crystal & symmetry & method & mean atomic volume [Å³ per atom] \\
\hline
LaLu$_{2}$NiAl$_{3}$Ge$_{2}$ & Amm2, No. 38 & PBEsol & 19.1 \\
SnZnSSe & P3m1, No. 156 & r²SCAN+rVV10 & 25.6 \\
Sc$_{6}$As$_{5}$Se & C2/m, No. 12 & PET-MAD-S 1.6 (machine-learned potential) & 20.6 \\
Rh$_{4}$Ni$_{3}$Ge & I4/mmm, No. 139 & MACE-MPA-0 (machine-learned potential) & 13.0 \\
ordered Ba$_{1.5}$Sr$_{1.5}$Sn$_{0.5}$Ge$_{0.5}$O & R$\bar{3}$m, No. 166 & MACE-MPA-0 (machine-learned potential) & 29.5 \\
Co$_{2}$Al$_{3}$ & P$\bar{3}$m1, No. 164 & PBEsol & 13.3 \\
Ti2RhS4 & C2/m & PBEsol & 15.8 \\
CdHg$_{6}$SeTe$_{6}$ & Imm2, No. 44 & PET-OMat-S+D3(BJ) (machine-learned potential) & 34.2 \\
NaLi2MoO3F3 & R3 & LDA & 10.6 \\
Ti$_{3}$Co$_{2}$Zn & P4/mmm, No. 123 & PET-OMat-S (machine-learned potential) & 14.0 \\
Tl$_{2}$TaSBr$_{5}$ & I4mm, No. 107 & PBEsol & 29.1 \\
BaIn2Po4 & I422 & r2SCAN & 41.0 \\